Calculated properties

Within DFT-LDA, a 2D sheet of tin(II) oxide (+1% biaxial strain in its plane) is found to have a valence band maximum below the vacuum level of 5.64 eV.
A 2D sheet of PbZnSe2 was studied in PBE0@PBE (remark: doubtful), where its valence band maximum below the vacuum level equals 6.88 eV.